First-principles data

| Crystal | Symmetry | System | Method | Remark | Result |
|---|---|---|---|---|---|
| H$_2$Ba$_2$SOI$_2$ | Cm, #8 | at the lattice parameters of H$_2$Pb$_2$SOI$_2$ | DSH | - | calculated smallest direct gap 4.831 eV |
| ZrGe | F$\bar{4}$3m, #216 | - | HISS+SOC | doubtful: it includes the strain energy of another functional's geometry | energy relative to the Fm-3m structure 1067 meV/atom |
| ZnTiO3 | P-1 | -1% biaxial strain in the (001) plane | rigid-ion Morse (force field) | - | energy relative to the unstrained cell 1.129 meV/atom; mean in-plane stress, positive in tension -1.294 GPa |
| Bi$_2$OSe$_2$ | Cmc2$_1$, #36 | - | r2SCAN+D3(BJ)-ATM | - | mean electronic relative permittivity 11.86; long-wavelength refractive index (mean over directions) 3.444 |
| CeCuSeTe | R$\bar{3}$m, #166 | - | PBEsol | - | density 6.867 g/cm³; mean distance to the nearest neighbour 2.735 Å; lattice constant a 4.578 Å; lattice constant c 32.79 Å; mean distance from the Ce site to its 10 nearest neighbours 3.142 Å |
| VNbO5 | P4/nmm | - | r²SCAN | - | hole mass (harmonic mean over directions) 2.756 m_e |
| CaAu$_2$GaAl | I$\bar{4}$m2, #119 | - | r²SCAN | - | resistivity times mean free path, ρλ (along c) 13.79 10⁻¹⁶ Ω m² |
| RbY2TlS4 | P-6m2 | - | r²SCAN | - | lowest optical phonon at the zone centre (negative if imaginary) 39.85 cm⁻¹ |